| Crystal | Symmetry | System | Functional | S (300 K, doping 1e+18 cm⁻³) [μV/K] | S (300 K, doping 1e+19 cm⁻³) [μV/K] | S (300 K, doping 1e+20 cm⁻³) [μV/K] | S (300 K, doping 1e+21 cm⁻³) [μV/K] |
|---|---|---|---|---|---|---|---|
| tetragonal Pt5InP | P4/mmm, tetragonal | n-type conduction | HSE06+SOC | -1 | -1 | -1 | -3 |